Calculated properties

Compound  Symmetry  Case  Theory  Result
SrIn3Ge  I4mm  compare: mixture  LDA  LDA-calculated energy gap 0.00 eV
orthorhombic Sr2ScIn3O8  Pmn21  -  r2SCAN  mean atomic volume 13.1 A^3/atom